Computed values

| Compound | Functional | Adhesion energy [meV/Å^2] | Interfacial distance [angstrom] | Interfacial dipole [eV] |
|---|---|---|---|---|
| bilayer with AlOCl on top of GeI₂ | r2SCAN+rVV10 | 9.65 | 3.60 | -0.0505 |
| GaGeTe on WSeTe | r2SCAN+rVV10 | 14.8 | 3.97 | 0.0158 |